DFT results

## HfSiO4 (I41/amd, No. 141), hydrogen in an interstitial position (H(i)), C2h center carrying a charge of -1
HSE06 at r2SCAN's lattice results
interatomic distance d_H–Si from the defect H, averaged over 2 adjacent Si atoms: 1.603 Å

## 4H-SiC, defect pair of hydrogen in an interstitial position and oxygen incorporated on the carbon sublattice (H(i)–O(C)), 4H, q = -1, C1 defect symmetry
HSE06 at r2SCAN's lattice results
interatomic distance d_H–Si from the defect H, averaged over 2 adjacent Si atoms: 1.635 Å
minimum O-Si bond distance at the defect site: 1.625 Å

## Si2N2O (Cmc21, No. 36), defect pair of hydrogen in an interstitial position and an oxygen-site vacancy (H(i)–V(O)), charge state +1, Cs symmetry
r2SCAN results
remark: the H fills the vacancy
interatomic distance d_H–Si from the defect H, averaged over 2 adjacent Si atoms: 1.704 Å
net μ_spin: 0 μ_B